Computed values

Formula; Space group; Method; Remark; Result
K2Pb2Ge2O7; P-3, No. 147; r2SCAN; -; "upper limit of the phonon spectrum 902 cm-1; highest LO phonon frequency at Γ 902 cm-1; arithmetic mean of the phonon frequencies 300 cm-1; Debye temperature ΘD based on the mean phonon frequency ⟨ω⟩ 576 K; widest gap in the phonon density of states 205 cm-1; ZPE 55.9 meV atom⁻¹"
Ca2PtRhO6; C2/m, No. 12; r2SCAN; may be too low, without LO-TO splitting; upper limit of the phonon spectrum 668 cm-1
FeTh2Se5; C2/c; r2SCAN; -; "upper limit of the phonon spectrum 219 cm-1; highest LO phonon frequency at Γ 219 cm-1; arithmetic mean of the phonon frequencies 124 cm-1; Debye temperature ΘD based on the mean phonon frequency ⟨ω⟩ 238 K; widest gap in the phonon density of states 0 cm-1; ZPE 23.1 meV atom⁻¹"
Ag2NiSnF8; P2/m, No. 10; r2SCAN+U; -; "upper limit of the phonon spectrum 606 cm-1; highest LO phonon frequency at Γ 606 cm-1"